We ran TPSS on BeMnN2 (#194) and found that its density of states within about 0.2 eV of the Fermi energy is 0.337 states/eV per atom, its near-E$_{F}$ spin polarization is 96.38 % and its maximum local spin moment is 1.064 Bohr magnetons. We ran DFT (r2SCAN) on the Sr-In-Al-Pb compound Sr$_{2}$In$_{2}$AlPb (P3m1) (uniaxially strained by +1.2% along [1-100]) and found that its density of states within about 0.2 eV of the Fermi energy is 0.495 states/eV per atom. When C15 CaPd$_{2}$ (in the EuPd$_{2}$ lattice) is calculated with DFT-PBE, the density of states within about 0.2 eV of the Fermi energy is 0.560 states/eV per atom. When MoAlB MAB phase (5 GPa) is calculated with DFT-PBEsol, the density of states within about 0.2 eV of the Fermi energy is 0.233 states/eV per atom. When Mg2MoN2Br (P-6m2) is calculated with rSCAN (remark: doubtful), the density of states within about 0.2 eV of the Fermi energy is 0.338 states/eV per atom. We ran DFT-PBEsol on tungsten(IV) oxide (P4$_{2}$/mnm) (in the RuO$_{2}$ lattice) and found that its density of states within about 0.2 eV of the Fermi energy is 0.733 states/eV per atom. When CoPt (Pm-3m) is calculated with DFT-PBE, the density of states within about 0.2 eV of the Fermi energy is 1.678 states/eV per atom, the mean Fermi speed is 2.378 10⁵ m/s, the near-E$_{F}$ spin polarization is -87.41 %, the maximum local spin moment is 1.993 Bohr magnetons and the energy relative to the CuPt-type phase is 118.5 meV per atom. Experimentally, CoPt (CuAuI type, P4/mmm) has an ordered moment of 1.6 μB (for Co, atomically ordered). When PdNb$_{2}$S$_{3}$Se$_{3}$ (Cm) (uniaxially strained by -0.8% along [010]) is calculated with vdW-DF2, the density of states within about 0.2 eV of the Fermi energy is 0.150 states/eV per atom, the strain energy E$_{s}$ is 0.612 meV per atom and the uniaxial stress (+ tensile, − compressive) is -1.013 GPa.